| formula | symmetry | system | method | result |
|---|---|---|---|---|
| ZnBe2Se3 | Cc | - | HSE | formation energy -0.90 eV per atom |
| NVZr | P4/nmm, no. 129 | compare: mixture | BEEF-vdW | formation energy in BEEF-vdW -1.150 eV per atom; spread of the formation energy over BEEF-vdW's ensemble 0.158 eV per atom; spread of the energy above the mixture of its competing phases 17 meV per atom; share of the ensemble in which it lies below the mixture of its competing phases 98 % |
| CsO3Pa | Pm-3m, no. 221 | - | r²SCAN | computed band gap 3.21 eV |
| Al4C2SSe | I-4, no. 82 | - | r²SCAN, without spin-orbit coupling, at 300 K | density-of-states mass of the electrons 0.33 mₑ; density-of-states mass of the holes 2.31 mₑ |
| AgAlSe4Zn2 | I-42m, no. 121 | - | HSE | computed least direct gap 2.26 eV |
| As2Ni3Tb | C2/m, no. 12 | - | r²SCAN | formation energy -0.78 eV per atom |
| SiTa | Immm, no. 71 | - | r²SCAN | volume 16.3 Å³ per atom |
| (10-11) Pd2SnTe surface | P-6m2, no. 187 | - | r²SCAN+rVV10 | surface energy 1.00 J/m² |
| NaCaAlSi2O7 | P21 | - | HSE | computed band gap 6.49 eV |
| K2Mg(CO3)2 | R-3m | atoms: as cut | G0W0@r²SCAN | computed band gap by G0W0 8.28 eV |
| CHfN3Zr3 | Pm-3m, no. 221 | - | r²SCAN | net magnetic moment 0.00 μB per atom |
| (110) FLaO surface | F-43m, no. 216 | - | r²SCAN | ionization potential 5.15 eV |